Calculated properties

crystal & space group & theory & remark & result \\
\hline
PtAu2Zn & P4/mmm & MACE-MPA-0 (machine-learned potential) & - & shear modulus (Hill average) 40.21 GPa; Young's modulus (Hill average) 111.0 GPa; elastic constant C11 191.6 GPa; elastic constant C12 135.2 GPa; elastic constant C13 136.1 GPa; elastic constant C33 188.8 GPa \\
Cd4Zn2SeS3Te2 & C2 & Stillinger-Weber (force field) & - & shear modulus (Hill average) 26.71 GPa; Young's modulus (Hill average) 69.69 GPa; highest zone-centre vibration of the computed cell 411.0 cm⁻¹; energy of mixing from Cd2ZnS2Te and Cd2ZnSe2Te in the I-4m2 structure 3.830 meV/atom; Poisson's ratio (Hill average) 0.305; longitudinal speed of sound in a polycrystal 4.223 km/s \\
Ge5C3 & R3m & MACE-MPA-0 (machine-learned potential) & - & shear modulus (Hill average) 32.21 GPa; Young's modulus (Hill average) 83.63 GPa; elastic constant C11 195.3 GPa; elastic constant C12 69.18 GPa; elastic constant C13 23.25 GPa; elastic constant C33 79.24 GPa \\
KLiTe & P-6m2 & DFT (PBEsol) & - & shear modulus (Hill average) 12.29 GPa; Young's modulus (Hill average) 30.42 GPa; elastic constant C11 47.39 GPa; elastic constant C12 15.57 GPa; elastic constant C13 6.25 GPa \\
tetragonal ZrOS & P4/nmm & PET-OMAD-S (machine-learned potential) & - & shear modulus (Hill average) 90.56 GPa; Young's modulus (Hill average) 231.9 GPa; elastic constant C11 280.8 GPa; elastic constant C12 129.5 GPa; elastic constant C13 116.5 GPa; elastic constant C33 298.3 GPa \\
ScAgNiSn & F-43m & PET-OMat-S (machine-learned potential) & - & shear modulus (Hill average) 26.29 GPa; Young's modulus (Hill average) 72.82 GPa; elastic constant C11 116.7 GPa; elastic constant C12 99.78 GPa; elastic constant C44 53.60 GPa; Poisson's ratio (Hill average) 0.385 \\
In3GaSb4 & I-42m & DFT (PBEsol) & - & shear modulus (Hill average) 22.82 GPa; Young's modulus (Hill average) 58.52 GPa; elastic constant C11 65.37 GPa; elastic constant C12 34.36 GPa; elastic constant C13 34.46 GPa; elastic constant C33 65.11 GPa \\
RuRhZnSn & F-43m & hybrid DFT (HSE06) & doubtful: differences from other cells or methods may come from unequal k-meshes, smearings or other settings & shear modulus (Hill average) 101.5 GPa; Young's modulus (Hill average) 260.8 GPa; elastic constant C11 319.5 GPa; elastic constant C12 143.6 GPa; elastic constant C44 111.7 GPa \\
Nb2WO8 & Cm & MACE-MPA-0 (machine-learned potential) & - & shear modulus (Hill average) 61.65 GPa; Young's modulus (Hill average) 163.3 GPa; Poisson's ratio (Hill average) 0.324; longitudinal speed of sound in a polycrystal 6.794 km/s; transverse speed of sound in a polycrystal 3.464 km/s; elastic Debye temperature 472.6 K \\
Sr2CaPt3Si6 & C2/m & SevenNet-0 (machine-learned potential) & - & shear modulus (Hill average) 16.84 GPa; Young's modulus (Hill average) 47.65 GPa; Poisson's ratio (Hill average) 0.415; longitudinal speed of sound in a polycrystal 4.156 km/s; transverse speed of sound in a polycrystal 1.585 km/s; elastic Debye temperature 197.2 K \\
Cs2Rb3AgO2Te & Pmm2 & GAM & - & shear modulus (Hill average) 5.52 GPa; Young's modulus (Hill average) 15.00 GPa; highest zone-centre vibration of the computed cell 450.3 cm⁻¹; energy of mixing from Cs5AgO2Te and Rb5AgO2Te in the P4/mmm structure 4.977 meV/atom; Poisson's ratio (Hill average) 0.357; longitudinal speed of sound in a polycrystal 2.586 km/s \\
calcium metatantalate (CaTa2O6) & C2/m & PET-OMAD-S (machine-learned potential) & - & shear modulus (Hill average) 51.67 GPa; Young's modulus (Hill average) 132.5 GPa; Poisson's ratio (Hill average) 0.282; longitudinal speed of sound in a polycrystal 5.032 km/s; transverse speed of sound in a polycrystal 2.772 km/s; elastic Debye temperature 384.7 K \\
TiNb6Ga & Amm2 & PET-OMat-S (machine-learned potential) & - & shear modulus (Hill average) 27.62 GPa; Young's modulus (Hill average) 78.06 GPa; Poisson's ratio (Hill average) 0.413; longitudinal speed of sound in a polycrystal 4.867 km/s; transverse speed of sound in a polycrystal 1.874 km/s; elastic Debye temperature 242.3 K \\
BaAgC2 & P4/mmm & SevenNet-l3i5 (machine-learned potential) & - & shear modulus (Hill average) 25.02 GPa; Young's modulus (Hill average) 66.90 GPa; elastic constant C11 141.9 GPa; elastic constant C12 40.11 GPa; elastic constant C13 30.29 GPa; elastic constant C33 132.5 GPa \\
TiRhAs & F-43m & PET-OMat-S (machine-learned potential) & - & shear modulus (Hill average) 47.18 GPa; Young's modulus (Hill average) 126.8 GPa; elastic constant C11 175.8 GPa; elastic constant C12 115.8 GPa; elastic constant C44 63.89 GPa; Poisson's ratio (Hill average) 0.344 \\
Hf2Ti2N3 & Imm2 & MACE-MPA-0 (machine-learned potential) & - & shear modulus (Hill average) 134.0 GPa; Young's modulus (Hill average) 338.8 GPa; Poisson's ratio (Hill average) 0.264; longitudinal speed of sound in a polycrystal 6.588 km/s; transverse speed of sound in a polycrystal 3.732 km/s; elastic Debye temperature 536.8 K \\
BaTiTa2O8 & P-3m1 & PET-OMAD-S (machine-learned potential) & - & shear modulus (Hill average) 26.22 GPa; Young's modulus (Hill average) 69.77 GPa; elastic constant C11 131.4 GPa; elastic constant C12 78.54 GPa; elastic constant C13 33.26 GPa; elastic constant C33 91.84 GPa \\
InGa3Al2N6 & Cm & PET-OMAD-S (machine-learned potential) & - & shear modulus (Hill average) 88.48 GPa; Young's modulus (Hill average) 227.1 GPa; Poisson's ratio (Hill average) 0.283; Vickers hardness (empirical estimate) 13.36 GPa; longitudinal speed of sound in a polycrystal 7.327 km/s; transverse speed of sound in a polycrystal 4.028 km/s \\
NaLi5TePo2 & Imm2 & PET-MAD-S 1.6 (machine-learned potential) & - & shear modulus (Hill average) 14.30 GPa; Young's modulus (Hill average) 35.69 GPa; highest zone-centre vibration of the computed cell 338.0 cm⁻¹; energy of mixing from Na6TePo2 and Li6TePo2 in the Immm structure 16.77 meV/atom; Poisson's ratio (Hill average) 0.248; longitudinal speed of sound in a polycrystal 3.151 km/s \\
Hf3VCN3 & I4mm & PET-OMat-S (machine-learned potential) & not the ground state & shear modulus (Hill average) 150.7 GPa; Young's modulus (Hill average) 374.0 GPa; elastic constant C11 514.1 GPa; elastic constant C12 114.0 GPa; elastic constant C13 119.4 GPa; elastic constant C33 434.8 GPa \\
Zr2TaC2 & C2/c & MACE-MPA-0 (machine-learned potential) & - & shear modulus (Hill average) 110.9 GPa; Young's modulus (Hill average) 277.6 GPa; Poisson's ratio (Hill average) 0.252; longitudinal speed of sound in a polycrystal 6.170 km/s; transverse speed of sound in a polycrystal 3.554 km/s; elastic Debye temperature 480.1 K \\
Au3TaSe4 & P-43m & PET-MAD-S 1.6 (machine-learned potential) & - & shear modulus (Hill average) 19.50 GPa; Young's modulus (Hill average) 51.03 GPa; elastic constant C11 95.25 GPa; elastic constant C12 18.94 GPa; elastic constant C44 12.00 GPa; Poisson's ratio (Hill average) 0.308 \\
VFeP & P6_3/mmc & PET-OMat-S (machine-learned potential) & - & shear modulus (Hill average) 30.81 GPa; Young's modulus (Hill average) 88.35 GPa; elastic constant C11 321.7 GPa; elastic constant C12 233.8 GPa; elastic constant C13 166.0 GPa; elastic constant C33 266.6 GPa \\
BeZn4S4Se & R3m & PET-OMAD-S+D3(BJ) (machine-learned potential) & - & shear modulus (Hill average) 34.67 GPa; Young's modulus (Hill average) 91.05 GPa; elastic constant C11 127.2 GPa; elastic constant C12 60.57 GPa; elastic constant C13 48.83 GPa; elastic constant C33 161.4 GPa \\
Mg4IrRhGe2 & P-6m2 & MACE-MPA-0 (machine-learned potential) & - & shear modulus (Hill average) 48.65 GPa; Young's modulus (Hill average) 124.6 GPa; elastic constant C11 170.7 GPa; elastic constant C12 95.01 GPa; elastic constant C13 40.99 GPa; elastic constant C33 164.0 GPa \\
Cd4S3O & Cm & DFT (PBEsol) & - & shear modulus (Hill average) 15.82 GPa; Young's modulus (Hill average) 43.91 GPa; highest zone-centre vibration of the computed cell 388.1 cm⁻¹; energy of mixing from CdS and CdO in the P63mc structure 48.19 meV/atom; Poisson's ratio (Hill average) 0.387; longitudinal speed of sound in a polycrystal 4.065 km/s \\
Sb2OSTe & C2/m & SevenNet-0+D3(BJ) (machine-learned potential) & - & shear modulus (Hill average) 10.87 GPa; Young's modulus (Hill average) 28.34 GPa; highest zone-centre vibration of the computed cell 535.8 cm⁻¹; Poisson's ratio (Hill average) 0.303 \\
Mo2Ag2Cu & I4mm & EAM (force field) & doubtful: it relaxed to a cell whose proportions differ from the given one's by over 8% & shear modulus (Hill average) 36.58 GPa; Young's modulus (Hill average) 99.77 GPa; elastic constant C11 192.2 GPa; elastic constant C12 72.76 GPa; elastic constant C13 107.6 GPa; elastic constant C33 141.4 GPa \\
TaAsP & P4/nmm & PET-OMat-S (machine-learned potential) & - & shear modulus (Hill average) 58.99 GPa; Young's modulus (Hill average) 154.8 GPa; elastic constant C11 177.8 GPa; elastic constant C12 101.9 GPa; elastic constant C13 113.5 GPa; elastic constant C33 236.3 GPa \\
ZnFeSb & P4/nmm & DFT (PBEsol) & - & shear modulus (Hill average) 64.31 GPa; Young's modulus (Hill average) 163.4 GPa; elastic constant C11 210.4 GPa; elastic constant C12 56.66 GPa; elastic constant C13 77.11 GPa; elastic constant C33 230.4 GPa \\
Cu2CdGeS2Te2 & Fmm2 & DFT (PBEsol) & - & shear modulus (Hill average) 23.13 GPa; Young's modulus (Hill average) 61.84 GPa; Poisson's ratio (Hill average) 0.337; longitudinal speed of sound in a polycrystal 4.095 km/s; transverse speed of sound in a polycrystal 2.030 km/s; elastic Debye temperature 237.3 K \\
Sr2Mg2SiGe & P4mm & hybrid DFT (HSE06) & - & shear modulus (Hill average) 33.85 GPa; Young's modulus (Hill average) 80.77 GPa; elastic constant C11 98.47 GPa; elastic constant C12 11.03 GPa; elastic constant C13 26.95 GPa; elastic constant C33 69.17 GPa \\